crystal; symmetry; system; method; result
monoclinic HfO2; P21/c, #14; Sn_Hf-N_i, charge +1, C1 symmetry, local vibrational mode: the only one; DFT (r2SCAN); "fractional contribution of the defect's nitrogen atom to the kinetic energy of the mode 0.52; mode kinetic energy fraction on O at 1.45 Å from the defect's N 0.34; mode kinetic energy fraction on O at 1.52 Å from the defect's N 0.10"
α-quartz SiO2; -; B_Si-Mg_Si, charge 0, C1 symmetry, local vibrational mode: the 2nd highest of 4; DFT (r2SCAN); "fractional contribution of the defect's boron atom to the kinetic energy of the mode 0.50; kinetic energy distribution (KED) fraction for the more strongly contributing of 2 O atoms located 1.36 Å from the defect B 0.16; mode kinetic energy fraction on O at 1.38 Å from the defect's B 0.11; kinetic energy distribution (KED) fraction for the more weakly contributing of 2 O atoms located 1.36 Å from the defect B 0.11; angle between the c axis and the displacement of the defect B atom 66 deg"